Computed values

bilayer of α-In2Se3-type Al2Te3 (fourfold side down) on α-In2Se3-type Al2Te3 (fourfold side up) in AcBbA AbBcA stacking, site letters run upward through the stack, cations lowercase and anions uppercase; r²SCAN+rVV10 (remark: not checked against measurements); energy relative to AcBbA BcCaB stacking 79.98 meV per unit cell; interlayer spacing between the facing atomic planes 4.382 Å